First-principles data

compound  system  functional  result
gas-phase formation of CrH(O)2Cl and Al(CH3)2Cl from CrO2Cl2 and AlH(CH3)2 via ligand exchange  -  ωB97X-D3(BJ)  molar entropy of the transition structure for elementary step 1 of 2 on the singlet PES relative to the separated reactants (298 K, 1 bar) -168.9 J/(mol K); zero-point correction to the barrier measured from the separated reactants for step 1 of 2 on the singlet pathway 4.5 kJ/mol
the gas-phase silylation Sc(N(CH3)2)3 + Si2H6 → Sc(N(CH3)2)2(SiH3) + SiH3N(CH3)2  -  ωB97X-D3(BJ)  molar entropy of the transition structure for elementary step 2 of 2 on the singlet PES relative to the separated reactants (298 K, 1 bar) -189.8 J/(mol K); zero-point correction to the barrier measured from the separated reactants for step 2 of 2 on the singlet pathway 8.6 kJ/mol
gas-phase ligand exchange Ir(acac)(cod) + AlI3 → Ir(cod)I + Al(acac)I2  acac: acetylacetonate, cod: 1,5-cyclooctadiene  ωB97X-D3(BJ)  molar entropy of the transition structure for elementary step 2 of 2 on the singlet PES relative to the separated reactants (298 K, 1 bar) -206.0 J/(mol K); zero-point correction to the barrier measured from the separated reactants for step 2 of 2 on the singlet pathway 3.1 kJ/mol